Computed values

When the surface step with line direction [011] on the (100) plane of cubic Co in Fm-3m (no reconstruction, monolayer-high, from the (7 -1 1) vicinal surface with 8.6 Å wide terraces) is calculated with RPBE on rescaled PBEsol geometries (remark: the same calculation in r2SCAN+rVV10 missed its lab check), the step energy per repeat unit along the edge is 189 meV and the step energy per unit length is 75.3 meV/Å.

We ran r2SCAN+rVV10 on rescaled PBEsol geometries on the step along [001] on the (110) surface of Ir in Fm-3m (unreconstructed, one layer high, from the vicinal (320) surface with terraces 6.8 Å wide) (remark: this method missed its lab check) and found that its step energy per repeat unit along the edge is 312 meV and its step energy per unit length is 81.2 meV/Å.

When the open step along [11-2] on the Ti-ended (111) surface of TiN in Fm-3m (unreconstructed, one layer high, from the vicinal (7 11 9) surface with terraces 13.4 Å wide, second lowest-energy edge termination in PBEsol at midway chemical potentials, whose least coordinated atom is Ti with 2 neighbours, stoichiometric) is calculated with DFT-PBEsol (remark: the same calculation in r2SCAN+rVV10 missed its lab check; the unreconstructed terrace may be unstable against steps), the step energy per repeat unit along the edge is 679 meV and the step energy per unit length is 131.6 meV/Å.